DFT results

* half-Heusler ZrRhSb: PBEsol bulk modulus 152 GPa